zinc-blende BP (F-43m), interstitial Ti, charge +1, 3 unpaired electrons
functional: PBEsol
Ti self-force constant (same in all directions): 29.7 eV/Å²

Cl-precovered Mo(110) (8.9 Cl per nm²) with adsorbed H2O, 1.12 nm² cell
functional: rev-vdW-DF2
net Bader charge of the adsorbate: -0.01 e
change in work function due to adsorption: -0.20 eV
largest harmonic frequency of the adsorbed species: 3751 cm-1

the gas-phase dissociation NbF4(NEtMe) → NbF3(NEtMe) + F
functional: r²SCAN-D4//ωB97X-D3(BJ)
remark: not checked against measurements
bond dissociation energy at 0 K: 5.49 eV

amorphous In-Ga-Zn oxide (In:Ga:Zn = 1:3:2), O atom (bonded to 1 In and 2 Ga at 1.82 to 2.15 Å), defect-free, quenched sample 8
functional: HSE06 on r²SCAN geometries
remark: such values missed their lab check; a learned potential made the glass
electric quadrupole coupling constant C_Q of the O-17 nucleus: 5.38 MHz

c-Si, C_Si–S_Si pair, in its lowest form at each charge
functional: r2SCAN
defect relaxation volume for q = 0: -18.6 Å^3
rate of change of formation energy with (001) in-plane biaxial tensile strain at charge 0: 142 meV/%
rate of change of the formation energy with uniaxial-stress tensile strain along [110], q = 0, lowest value over orientations: -11 meV/%
highest slope of formation energy vs. tensile strain among defect orientations, uniaxial stress along [110], charge 0: 145 meV/%

2H-AlN, Ca_Al–Ge_Al pair, charge -1, spin 1/2, about C1 symmetry, nucleus: Ca with 5 N at 2.19 to 2.96 Å, part of the defect, 3.28 Å from the atom with the most spin
functional: HSE06
remark: this charge is never the stable one; the isotropic part lacks core polarization
⁴³Ca Fermi-contact hyperfine constant: -0.04 MHz
anisotropic ⁴³Ca hyperfine constant b (A∥ = a + 2b): -0.12 MHz

melt-quenched amorphous InGaZnO4 (quench rate 3 K/ps), H atom (of a hydroxyl; nearest O at 1.002 and 1.65 Å; its O has Ga at 1.83 Å (which has 4 O), Zn at 1.97 Å (5 O)) at interstitial H (charge -1; as a hydroxyl; nearest metals Ga at 2.4 Å, Zn at 2.4 Å, In at 2.5 Å, In at 2.8 Å and Ga at 3.3 Å)
functional: LAK on r²SCAN geometries
remark: such values missed their lab check, which had only other elements; a learned potential made the glass; it may ionize in a larger cell; metals trap two of the electrons, and in HSE06 such forms are almost never as stable as charge +1; includes a lasting rearrangement of the glass
C_Q(²H): 0.181 MHz
quadrupole asymmetry parameter η: 0.14

(111)-oriented copper with 1.5 × 10¹⁴ oxygen atoms/cm² added to its bare surface, recoil ejection of Cu from the surface, kick along the outward normal to the Cu atom, which has 9 Cu-Cu and 1 Cu-O bonds to the surface and lies 1.09 Å below the highest atom, 0.66 nm² cell at 0 K
functional: PBEsol on r²SCAN geometries
remark: the same calculation in r2SCAN missed its lab check on differences between elements' cohesive energies
single-point removal energy of neutral Cu with no geometry optimization: 5.41 eV

bare monoclinic HfO2(001), etch step PF3(g) → F (on 2 Hf) + PF2 (on 1 Hf and 1 O), with the surface's Hf-O parted (PF3 breaking its P-F bond), 1.06 nm² cell
functional: rev-vdW-DF2//r²SCAN+rVV10
remark: not checked against measurements; the surface is metastable, as it has a lower form
intrinsic activation energy (relative to the adsorbed reactant): 0.07 eV
energy of the TS referenced to the separated reactants: -0.59 eV
reverse activation energy: 2.19 eV
overall activation barrier (maximum energy increase from any state to a subsequent one): 0.07 eV

In-Ga-Zn oxide (amorphous, 10:1:1 metal atomic ratio), O atom (bonded to 4 In at 2.11 to 2.25 Å), defect-free, quenched sample 7
functional: HSE06 on r²SCAN geometries
remark: such values missed their lab check; a learned potential made the glass
electric quadrupole coupling constant C_Q of the O-17 nucleus: 2.84 MHz

H interstitial near the Al2SiO5/GaN(0001) interface, 3.3 Å into the amorphous Al2SiO5 from interface 2, the N face, (000-1), of GaN against Al2SiO5, bonded to 1 O at charge +1, bonded to 2 Al at charge -1, Fermi level at the VBM of GaN, against H2 molecules
functional: HISS
remark: one site in one model; not checked against measurements
defect formation energy in charge state +1: -3.20 eV
defect formation energy in charge state 0: 2.43 eV

reaction AlH(CH3)2* → AlH(CH3)* + CH3* on Al-terminated θ-CuAl2(001) precovered with 2.2 dmap per nm², 1.83 nm² cell, dmap: 1-dimethylamino-2-propoxide
functional: r²SCAN+rVV10//rev-vdW-DF2
remark: the same calculation in rev-vdW-DF2 missed its lab check on clean surfaces' barriers; the layer rearranges into a higher form than its reference, and a lower one may exist; the surface itself rearranges
reaction barrier measured from the adsorbed reactant: 0.77 eV